* Y2GeO5 (Pnma), at 300 K: r2SCAN κL 8.8 W/m·K, κ_lat without phonon-isotope scattering 8.8 W/m·K, κ_lat (grain size 100 nm) 4.9 W/m·K, lattice thermal diffusivity 3.6 mm²/s, constant-volume heat capacity 2.43 MJ/(m³ K), heat-capacity-weighted mean anharmonic linewidth relative to frequency (%) 2.0
* zircon-type ytterbium vanadate, at 300 K: r2SCAN κL 5.1 W/m·K, κ_lat without phonon-isotope scattering 5.2 W/m·K, κ_lat (grain size 100 nm) 4.0 W/m·K, lattice thermal diffusivity 2.1 mm²/s, constant-volume heat capacity 2.41 MJ/(m³ K), heat-capacity-weighted mean anharmonic linewidth relative to frequency (%) 3.2
* Ba2TeF2 (I4/mmm), at 600 K: r2SCAN+rVV10 lattice thermal conductivity (κl) along [100] 2.2 W/m·K, lattice thermal conductivity along the b axis 2.2 W/m·K, κ_lat (c axis) 1.3 W/m·K
* BaLa2S4 (Pnma), at 600 K: r2SCAN+rVV10 lattice thermal conductivity (κl) along [100] 0.85 W/m·K, lattice thermal conductivity along the b axis 1.5 W/m·K, κ_lat (c axis) 0.90 W/m·K